Within harmonic transition-state theory on RPBE//rev-vdW-DF2, direct dissociation of CH* to adsorbed C and adsorbed H over Ru(0001) is found to have a log10 of the forward rate constant in s⁻¹ (200 °C) of 4.7, a log10 of the forward rate constant in s⁻¹ (300 °C) of 6.2, a log10 of the forward rate constant in s⁻¹ (400 °C) of 7.2 and a log10 of the backward rate constant in s⁻¹ (300 °C, per site at unit coverages) of 6.6. the step in which adsorbed C₂H₅ and adsorbed O react to give adsorbed C₂H₄ and adsorbed OH on Rh(211) was studied in harmonic transition-state theory on rev-vdW-DF2 (remark: this method missed its lab check on barriers), where its log10 of the forward rate constant in s⁻¹ (200 °C, per site at unit coverages) equals 1.4, its log10 of the forward rate constant in s⁻¹ (300 °C, per site at unit coverages) equals 3.3, its log10 of the forward rate constant in s⁻¹ (400 °C, per site at unit coverages) equals 4.7 and its log10 of the backward rate constant in s⁻¹ (300 °C, per site at unit coverages) equals -1.0. the reaction ScI₃* + AlI₂* → AlI₃* + ScI₂* on the Al/Sc-terminated Al₃Sc(111) surface was studied in harmonic transition-state theory on RPBE//rev-vdW-DF2 (remark: the barrier may be too low, as DFT didn't follow the whole path; a lower minimum lies just before the saddle), where its log10 of the forward rate constant in s⁻¹ (200 °C, per site at unit coverages) equals 5.9, its log10 of the forward rate constant in s⁻¹ (300 °C, per site at unit coverages) equals 7.2 and its log10 of the forward rate constant in s⁻¹ (400 °C, per site at unit coverages) equals 7.9. the loss of one H atom from adsorbed CH₃CH₂CH to the Ni/Si-terminated NiSi(111) surface, leaving CH₃CH₂C* and H* was studied in harmonic transition-state theory on RPBE//rev-vdW-DF2, where its log10 of the forward rate constant in s⁻¹ (200 °C) equals 2.8, its log10 of the forward rate constant in s⁻¹ (300 °C) equals 4.7, its log10 of the forward rate constant in s⁻¹ (400 °C) equals 6.0 and its log10 of the backward rate constant in s⁻¹ (300 °C, per site at unit coverages) equals 4.4. decomposition of adsorbed CH₂CO to adsorbed CH₂ and adsorbed CO on the Mo(321) surface was studied in harmonic transition-state theory on optB88-vdW//rev-vdW-DF2 (remark: the same calculation in rev-vdW-DF2 missed its lab check on barriers), where its log10 of the forward rate constant in s⁻¹ (200 °C) equals 5.3, its log10 of the forward rate constant in s⁻¹ (300 °C) equals 6.7, its log10 of the forward rate constant in s⁻¹ (400 °C) equals 7.8, its log10 of the backward rate constant in s⁻¹ (300 °C, per site at unit coverages) equals 4.5 and its log10 of the reaction probability per collision from the gas (300 °C) equals 0.0. Within harmonic transition-state theory on rev-vdW-DF2, the reaction SiN(C(CH3)(NCH(CH3)2))(CH(CH3)2)* → iPr-amd* + Si* on Co(0001) (iPr-amd: N,N'-diisopropylacetamidinate) (remark: this method missed its lab check on barriers; the barrier may be far too high, as the path may not begin at the reactant's lowest pose) is found to have a log10 of the forward rate constant in s⁻¹ (200 °C) of 7.2, a log10 of the forward rate constant in s⁻¹ (300 °C) of 8.1, a log10 of the forward rate constant in s⁻¹ (400 °C) of 8.7 and a log10 of the backward rate constant in s⁻¹ (300 °C, per site at unit coverages) of 8.6. the formation of MoO₂(HCl)(NH)* from MoO₂(NH₂)Cl* on the Mo/N-terminated (001) surface of β-Mo₂N was studied in harmonic transition-state theory on optB88-vdW//rev-vdW-DF2 (remark: the same calculation in rev-vdW-DF2 missed its lab check on barriers; the program warned about an electronic state; probably too high; no saddle, and the path may rise further), where its log10 of the forward rate constant in s⁻¹ (200 °C) equals -12.5, its log10 of the forward rate constant in s⁻¹ (300 °C) equals -7.7, its log10 of the forward rate constant in s⁻¹ (400 °C) equals -4.3 and its log10 of the backward rate constant in s⁻¹ (300 °C) equals 12.9. *Al(C₂H₅)I → *Al(C₂H₅) + *I on theta-CuAl₂(001) (Al-terminated) was studied in harmonic transition-state theory on optB88-vdW//rev-vdW-DF2 (remark: the same calculation in rev-vdW-DF2 missed its lab check on barriers; the saddle has no imaginary mode on a rigid slab), where its log10 of the forward rate constant in s⁻¹ (200 °C) equals 9.5, its log10 of the forward rate constant in s⁻¹ (300 °C) equals 10.1, its log10 of the forward rate constant in s⁻¹ (400 °C) equals 10.5 and its log10 of the backward rate constant in s⁻¹ (300 °C, per site at unit coverages) equals 12.2. the elementary step COOH* → CO* + OH* on TiN(100) with mixed N/Ti termination was studied in harmonic transition-state theory on optB88-vdW//rev-vdW-DF2 (remark: the same calculation in rev-vdW-DF2 missed its lab check on barriers; the saddle is mainly another motion than the bond's breaking), where its log10 of the forward rate constant in s⁻¹ (200 °C) equals 8.8, its log10 of the forward rate constant in s⁻¹ (300 °C) equals 9.4, its log10 of the forward rate constant in s⁻¹ (400 °C) equals 9.9 and its log10 of the backward rate constant in s⁻¹ (300 °C, per site at unit coverages) equals 2.9. Within harmonic transition-state theory on rev-vdW-DF2, cyclo[CCCHCHCHCH]* → cyclo[CCCCHCHCH]* + H* on the Al-terminated (100) surface of RuAl (remark: this method missed its lab check on barriers) is found to have a log10 of the forward rate constant in s⁻¹ (200 °C) of -2.7, a log10 of the forward rate constant in s⁻¹ (300 °C) of 0.0, a log10 of the forward rate constant in s⁻¹ (400 °C) of 1.9 and a log10 of the backward rate constant in s⁻¹ (300 °C, per site at unit coverages) of 4.5. Within harmonic transition-state theory on rev-vdW-DF2, the reaction CH3C(CH3)CH3* → CH3C(CH2)CH3* + H* on N-terminated ε-TaN(10-11) (remark: this method missed its lab check on barriers) is found to have a log10 of the forward rate constant in s⁻¹ (200 °C) of 12.6, a log10 of the forward rate constant in s⁻¹ (300 °C) of 12.7, a log10 of the forward rate constant in s⁻¹ (400 °C) of 12.8 and a log10 of the backward rate constant in s⁻¹ (300 °C, per site at unit coverages) of 1.9. the hydrogenation of hfac* by H₂O* to hfacH* and OH* on Ir(111) (Hhfac: hexafluoroacetylacetone (enol), hfac: hexafluoroacetylacetonate) was studied in harmonic transition-state theory on optB88-vdW//rev-vdW-DF2 (remark: the same calculation in rev-vdW-DF2 missed its lab check on barriers; a lower minimum lies just before the saddle), where its log10 of the forward rate constant in s⁻¹ (200 °C, per site at unit coverages) equals 9.1, its log10 of the forward rate constant in s⁻¹ (300 °C, per site at unit coverages) equals 9.5 and its log10 of the forward rate constant in s⁻¹ (400 °C, per site at unit coverages) equals 9.8. SiBrI₂(ads) → SiI₂(ads) + Br(ads) on TiSi(210) (Si termination, b < c < a setting) was studied in harmonic transition-state theory on RPBE//rev-vdW-DF2 (remark: no saddle was found on the path), where its log10 of the forward rate constant in s⁻¹ (200 °C) equals 12.5, its log10 of the forward rate constant in s⁻¹ (300 °C) equals 12.6 and its log10 of the forward rate constant in s⁻¹ (400 °C) equals 12.7. Within harmonic transition-state theory on r2SCAN+rVV10//rev-vdW-DF2, the decomposition of the NO adsorbate to N and O adatoms on silicon-terminated Mo₅Si₃(110) (remark: the same calculation in rev-vdW-DF2 missed its lab check on barriers) is found to have a log10 of the forward rate constant in s⁻¹ (200 °C) of 9.5, a log10 of the forward rate constant in s⁻¹ (300 °C) of 10.2, a log10 of the forward rate constant in s⁻¹ (400 °C) of 10.7 and a log10 of the backward rate constant in s⁻¹ (300 °C, per site at unit coverages) of -15.0. SiHI₂(a) → SiI₂(a) + H(a) on the Si-terminated (111) face of TiSi₂, Strukturbericht C54 was studied in harmonic transition-state theory on optB88-vdW//rev-vdW-DF2 (remark: the same calculation in rev-vdW-DF2 missed its lab check on barriers), where its log10 of the forward rate constant in s⁻¹ (200 °C) equals 9.7, its log10 of the forward rate constant in s⁻¹ (300 °C) equals 10.2, its log10 of the forward rate constant in s⁻¹ (400 °C) equals 10.6 and its log10 of the backward rate constant in s⁻¹ (300 °C, per site at unit coverages) equals 9.7. Within harmonic transition-state theory on optB88-vdW//rev-vdW-DF2, Al(CH₃O)Cl* dissociation to AlCl* + CH₃O* on Al₃Ta(110)-Al (remark: the same calculation in rev-vdW-DF2 missed its lab check on barriers; the saddle has no imaginary mode on a rigid slab) is found to have a log10 of the forward rate constant in s⁻¹ (200 °C) of 4.4, a log10 of the forward rate constant in s⁻¹ (300 °C) of 5.9, a log10 of the forward rate constant in s⁻¹ (400 °C) of 6.9 and a log10 of the backward rate constant in s⁻¹ (300 °C, per site at unit coverages) of 12.1. Within harmonic transition-state theory on rev-vdW-DF2, CH₃C(CH)NC* dissociation to CH₃C(C)NC* + H* at the (111) surface of nickel (remark: this method missed its lab check on barriers) is found to have a log10 of the forward rate constant in s⁻¹ (200 °C) of 10.2, a log10 of the forward rate constant in s⁻¹ (300 °C) of 10.7, a log10 of the forward rate constant in s⁻¹ (400 °C) of 11.0 and a log10 of the backward rate constant in s⁻¹ (300 °C, per site at unit coverages) of 8.1. Within harmonic transition-state theory on optB88-vdW//rev-vdW-DF2, the reaction CH2C(CH)CH2* → CH2C(C)CH2* + H* on Si-terminated tetragonal MoSi2(112) (remark: the same calculation in rev-vdW-DF2 missed its lab check on barriers) is found to have a log10 of the forward rate constant in s⁻¹ (200 °C) of 2.0, a log10 of the forward rate constant in s⁻¹ (300 °C) of 4.2, a log10 of the forward rate constant in s⁻¹ (400 °C) of 5.6 and a log10 of the backward rate constant in s⁻¹ (300 °C, per site at unit coverages) of 1.3. the reaction COOH* → CO2* + H* on Cu(111) was studied in harmonic transition-state theory on RPBE//rev-vdW-DF2, where its log10 of the forward rate constant in s⁻¹ (200 °C) equals 1.8, its log10 of the forward rate constant in s⁻¹ (300 °C) equals 3.8, its log10 of the forward rate constant in s⁻¹ (400 °C) equals 5.3 and its log10 of the backward rate constant in s⁻¹ (300 °C, per site at unit coverages) equals -6.7. Within harmonic transition-state theory on rev-vdW-DF2, loss of hydrogen to the surface, cyclo[C(CH₂CH₃)CH₂CH₂CH₂CH₂]* → cyclo[C(CH₂CH₃)CH₂CH₂CH₂CH]* + H*, on Ru/Si-terminated CsCl-type RuSi(110) (remark: this method missed its lab check on barriers) is found to have a log10 of the forward rate constant in s⁻¹ (200 °C) of 12.3, a log10 of the forward rate constant in s⁻¹ (300 °C) of 12.7, a log10 of the forward rate constant in s⁻¹ (400 °C) of 12.9 and a log10 of the backward rate constant in s⁻¹ (300 °C, per site at unit coverages) of 10.6. Within harmonic transition-state theory on r2SCAN+rVV10//rev-vdW-DF2, the reaction AlH(acac)* → Al(acac)* + H* on Al/Ir-terminated IrAl(110) (acac: acetylacetonate) (remark: the same calculation in rev-vdW-DF2 missed its lab check on barriers; a bond is so stretched that an adsorbate may be little more than its pieces) is found to have a log10 of the forward rate constant in s⁻¹ (200 °C) of 11.6, a log10 of the forward rate constant in s⁻¹ (300 °C) of 11.9 and a log10 of the forward rate constant in s⁻¹ (400 °C) of 12.1. Within harmonic transition-state theory on r2SCAN+rVV10//rev-vdW-DF2, the reaction Ir(Me-amd)(CO)2* → Ir(CH3NC(CH2)NCH3)(CO)2* + H* on Si-terminated IrSi(011) (axes b < a < c) (Me-amd: N,N'-dimethylacetamidinate) (remark: the same calculation in rev-vdW-DF2 missed its lab check on barriers) is found to have a log10 of the forward rate constant in s⁻¹ (200 °C) of 1.2, a log10 of the forward rate constant in s⁻¹ (300 °C) of 3.1, a log10 of the forward rate constant in s⁻¹ (400 °C) of 4.4, a log10 of the backward rate constant in s⁻¹ (300 °C, per site at unit coverages) of 2.4 and a log10 of the reaction probability per collision from the gas (300 °C) of 0.0. the step in which adsorbed NH₃ and adsorbed F react to give adsorbed NH₂ and adsorbed HF on W(110) was studied in harmonic transition-state theory on RPBE//rev-vdW-DF2 (remark: a lower minimum lies just before the saddle), where its log10 of the forward rate constant in s⁻¹ (200 °C, per site at unit coverages) equals 1.0, its log10 of the forward rate constant in s⁻¹ (300 °C, per site at unit coverages) equals 2.9 and its log10 of the forward rate constant in s⁻¹ (400 °C, per site at unit coverages) equals 4.2.